* V5Si3 (P63/mcm), dilute Te solute: DFT (r2SCAN) (remark: it replaces Si) relaxation volume ΔV_rel 8.9 Å³ per solute atom
* γ-AlTi (P4/mmm, no. 123), Bi at infinite dilution: DFT (r2SCAN) (remark: it replaces Al) relaxation volume ΔV_rel 9.6 Å³ per solute atom